DFT results

According to optPBE-vdW, NiNb$_2$ in P4/nmm has a ΔE$_f$ of -0.12 eV per atom.